Calculated properties

Within harmonic transition-state theory on optB88-vdW//rev-vdW-DF2, the reaction Rh(C2H4)2(Cp)* → Rh(C2H4)(Cp)* + C2H4* on Rh(111) precovered with 5.1 H per nm² (1.57 nm² cell) (remark: the same calculation in rev-vdW-DF2 missed its lab check on clean surfaces' barriers; a lower path, on which other bonds change too, may exist; only an estimate, as no saddle converged; may be too fast, as any rise to the separated fragments isn't counted) is found to have a log10 of the forward rate constant in s⁻¹ (200 °C) of 4.6, a log10 of the forward rate constant in s⁻¹ (300 °C) of 6.5 and a log10 of the forward rate constant in s⁻¹ (400 °C) of 7.9. Within binary-encounter-Bethe (BEB) theory on Hartree-Fock orbitals with an ωB97M-V threshold, gaseous Ru(cod) (name: (1,5-cyclooctadiene)ruthenium) (remark: not checked against measurements; Hartree-Fock's electronic state may differ from DFT's) is found to have an electron-impact ionization rate coefficient (Maxwellian electrons, kT = 2 eV) of 1.9e-15 m³/s, an electron-impact ionization rate coefficient (Maxwellian electrons, kT = 3 eV) of 1e-14 m³/s, an electron-impact ionization rate coefficient (Maxwellian electrons, kT = 5 eV) of 4.9e-14 m³/s and an electron-impact ionization rate coefficient (Maxwellian electrons, kT = 10 eV) of 2.1e-13 m³/s. Within HSE06 on r2SCAN+rVV10 geometries, charge-compensated Mg-doped tetragonal ZrO$_2$ (P42/nmc) with Mg on 3.12% of cation sites and vacancies on 1.56% of O sites (ε$_{xx}$ = ε$_{yy}$ = +3% referred to the polar phase's (111) plane, this phase's own lowest-energy orientation, one SQS realization, Zr$_{31}$MgO$_{63}$) (remark: the same calculation in r2SCAN+rVV10 missed its lab check; the polar phase is strongly distorted; the tetragonal cell is distorted, and is tetragonal only on average) is found to have an energy relative to the polar Pca21 film of -13.7 meV per formula unit. Within scalar-relativistic r2SCAN, a two-atom system of uncharged Co and Rh in free space (lowest-lying electronic state obtained) is found to have a highest occupied orbital energy (0.7 Å apart) of -4.43 eV, a highest occupied orbital energy (0.8 Å apart) of -4.52 eV, a highest occupied orbital energy (0.9 Å apart) of -4.55 eV, a highest occupied orbital energy (1 Å apart) of -4.46 eV, a highest occupied orbital energy (1.1 Å apart) of -4.25 eV and a highest occupied orbital energy (1.2 Å apart) of -3.97 eV. oxygen incorporated at one Si lattice site 0.6 Å beneath the Si-terminated (111) surface of TiSi$_2$ (C54) (lattice parameters a < b < c, O moves off the lattice site on relaxation) was studied in r2SCAN+rVV10 on rescaled rev-vdW-DF2 geometries (remark: the same calculation in rev-vdW-DF2 missed its lab check on pure metals; the clean surface is partly reconstructed), where its substitution energy (O taken from gaseous H2O minus H2, Si returned to solid Si) equals -0.52 eV and its segregation energy (from the like site 4.4 Å deep, negative if this site is favored) equals -2.14 eV. Within r2SCAN+rVV10, AlCl3 adsorbed on fluorinated wurtzite ZnO(0001), with 5.6 bridging F per nm² (coverage 0.92 per nm², intact) (remark: partly dissociated, with a bond stretched by over 18%; the slab has an unscreened polarization field; at best metastable, as a reacted form is lower in r2SCAN+rVV10; a bond of the surface opens) is found to have a shortest bond from adsorbate Cl to surface Zn of 2.26 Å, a shortest bond from adsorbate Al to surface F of 1.73 Å and a largest change in Al-Cl bond length on adsorption of 0.506 Å. Cl on Sc's site in ScAl in Pm-3m was studied in DFT-PBEsol (remark: not checked against measurements; may depend on the cell's size), where its formation energy relative to that of Cl's most stable site (extreme Sc-rich limit, where a native defect costs no energy) equals 1.89 eV, its formation energy relative to that of Cl's most stable site (extreme Al-rich limit, where a native defect costs no energy) equals 0.00 eV and its formation energy relative to that of Cl's most stable site (chemical potentials midway between their two extremes) equals 0.93 eV. GaN (wurtzite), Sc content 8.33% of cation sites ((0001) film, ε$_{xx}$ = ε$_{yy}$ = -3%, single SQS cell (Ga$_{44}$Sc$_4$N$_{48}$)) was studied in DFT (LDA) (remark: not checked against measurements), where its longitudinal sound speed along c at open circuit equals 8.30 km/s. the gas-phase dissociative ionization e⁻ + cyclohexene → C6H9⁺ (SMILES [CH]1C=CCCC1) + H + 2 e⁻ was studied in r2SCAN-D4//ωB97X-D3(BJ), where its thermochemical threshold energy at 0 K equals 10.30 eV. Within DFT (r2SCAN), H at an interstitial site in amorphous In-Ga oxide (In:Ga = 1:5 at. ratio) (H sitting 1.54 Å from the Ga it is bonded to, first O neighbour of H at 2.38 Å, defect in the -1 charge state) (remark: a learned potential made the glass; this method's wavenumbers just missed their lab check) is found to have a highest harmonic wavenumber of H of 1991 cm-1 and a Bader charge of H of -0.40 e. Within HSE06 on r2SCAN geometries, an In atom (bonded to 5 O; 2.82 Å from the defect) at an O vacancy (charge +2; the missing O was bonded to 3 In and 1 Zn; nearest metals In at 2.3 Å, In at 2.7 Å, Zn at 2.7 Å, In at 2.8 Å and In at 3.4 Å) in amorphous multicomponent oxide with In, Ga and Zn cations in a mole ratio of 5:1:3 (remark: such values missed their lab check, which had only other elements; a learned potential made the glass; includes a lasting rearrangement of the glass) is found to have a quadrupole coupling C_Q of ¹¹⁵In of -344 MHz. The etch step (*Si)3Si(CH3) + H2O(g) → (*Si)2Si(CH3)(OH) + *SiH (H2O breaking the Si-Si back bond) on Si(111), with one CH3 on each top Si atom (1.15 nm² cell) was studied in r2SCAN+rVV10, where its zero-point correction to the activation barrier (from the adsorbed state) equals -0.04 eV, its zero-point correction to the transition-state energy (relative to the separated reactants) equals -0.02 eV, its zero-point correction to the adsorption energy before reaction equals 0.02 eV and its zero-point correction to the reaction energy (from the separated reactants to the product) equals 0.04 eV. Bis(ethylcyclopentadienyl)ruthenium adsorbed on a full inhibitor layer of (3-aminopropyl)triethoxysilane (bound by APTES + H* → SiC7H18NO2* + C2H6O; 1.4 per nm²) on amorphous SiO2 with 4.1 OH per nm² (1.45 nm² cell) was studied in HSE06-D3(BJ)//r2SCAN+rVV10 (remark: not checked against measurements; one patch of a glass that a learned potential made; the slab has a lower form), where its molecular adsorption energy (negative if bound) equals -0.89 eV. the gas-phase reaction SnH3(NHMe) → SnH3 + NHMe was studied in a collision-limit estimate on ωB97M-V//PBE0-D3(BJ) (remark: not checked against measurements), where its log10 of an upper bound on the high-pressure rate constant in s⁻¹ (200 °C) equals -12.1, its log10 of an upper bound on the high-pressure rate constant in s⁻¹ (300 °C) equals -6.9 and its log10 of an upper bound on the high-pressure rate constant in s⁻¹ (400 °C) equals -3.2. aqueous [ReO3(O2)]⁻ (roughly trigonal bipyramidal, singlet, ligand bound by 2 O; ligand, in any protonation state: peroxide) was studied in ωB97M-V/SMD//B3LYP-D4 with 12 explicit outer waters, where its total intrinsic atomic orbital charge on the outer waters equals -0.18 e. Tetrakis(dimethylamido)hafnium adsorbed on a full inhibitor layer of butylphosphonic acid (bound by BuPO3H2 + OH* → PC4H10O3* + H2O; 4.7 per nm²) on OH-terminated amorphous Ta$_2$O$_5$ (4.7 OH nm⁻²) (in-plane cell area 1.27 nm²) was studied in optB88-vdW//r2SCAN+rVV10 (remark: not checked against measurements; one patch of a glass that a learned potential made; the slab has a lower form), where its molecular adsorption energy (negative if bound) equals -0.98 eV. Within LAK ΔSCF on r2SCAN geometries, a Zn atom (neighbours O at 1.95, 1.98, 2.02 and 2.10 Å; nearest metal Ga at 2.97 Å; 3.84 Å from the defect) at interstitial H (charge +1; as a hydroxyl; nearest metals Ga at 2.4 Å, In at 2.5 Å, Ga at 2.5 Å, Zn at 2.6 Å and Ga at 2.9 Å) in amorphous multicomponent oxide with In, Ga and Zn cations in a mole ratio of 2:2:1 (remark: not checked against measurements; a learned potential made the glass; without the cell's charged background, about 0.2 eV higher per unit of positive charge) is found to have a core-level Zn 2p binding-energy shift (relative to its element's mean in the defect-free film) of 0.74 eV. Within PBEsol + Landauer transport, the Σ17 (530)[001] symmetric tilt grain boundary in CsCl-type RuAl (remark: the same calculation in r2SCAN missed its lab check on pure metals' clean boundaries) is found to have a specific resistance of 1.31 fΩ m², a mean electron reflection probability of 63.9 % and a Landauer conductance per area of 0.4872 ×10¹⁵ S/m². free-standing single layer of 2H-MoSe$_2$ with one Se atom removed was studied in rev-vdW-DF2, where its most stable charge with Fermi level in mid gap equals 0.00 e. Si(NH$_2$)$_2$(NHSiH$_3$)$_2$ + H$_3$PO$_4$ → SiH$_3$(NH$_2$) + Si(NH$_2$)$_2$(NHSiH$_3$)(OP(O)(OH)$_2$) in aqueous solution (undissociated solutes at 1 mol L⁻¹ in pure water, no explicit solvent molecules) was studied in DLPNO-CCSD(T)/CBS//B3LYP-D4 plus ωB97M-V/SMD solvation (remark: checked against only a few measurements), where its Gibbs energy of reaction at 25 °C equals -65.5 kJ/mol. the surface reaction SiH(CH$_3$)$_2$_ads → SiHCH$_3$_ads + CH$_3$_ads over Ni(111) was studied in r2SCAN+rVV10//rev-vdW-DF2 (remark: not checked against measurements), where its reaction energy (each species adsorbed separately) equals -0.04 eV. Within PBE0-D3(BJ)//ωB97X-D3(BJ), the product complex of the gas-phase protolysis Rh(Me-amd)(CO)2 + HCl → RhCl(CO)2 + HMe-amd (singlet; HMe-amd: N,N'-dimethylacetamidine, Me-amd: N,N'-dimethylacetamidinate) (remark: not checked against measurements) is found to have an enthalpy at 298 K relative to the separated reactants of -135.1 kJ/mol. MoCl5 adsorbed on a full inhibitor layer of bis(dimethylamino)dimethylsilane (bound by SiMe2(NMe2)2 → SiC6H17N2* + ½ H2; 0.7 per nm²) on Co(0001) (clean surface) (in-plane cell area 1.47 nm²) was studied in r2SCAN+rVV10 (remark: the inhibitors move aside, over an unknown barrier), where its shortest distance from the molecule's Cl to the surface's Co equals 2.35 Å, its shortest distance from the molecule's Mo to the surface's Co equals 2.43 Å, its height of the precursor's Mo above the undisturbed layer's top heavy atom equals -2.5 Å and its net Bader charge of the adsorbed molecule equals -1.61 e. surface-bound NH on the mixed Ru/Si-terminated (110) plane of RuSi with the CsCl crystal structure (slab cell with a surface area of 0.97 nm²) was studied in RPBE//rev-vdW-DF2 (remark: not checked against measurements), where its mean formation energy per adsorbate (1.0 per nm², against NH3(g) and H2(g)) equals 0.49 eV and its mean formation energy per adsorbate (4.1 per nm², against NH3(g) and H2(g)) equals 0.40 eV.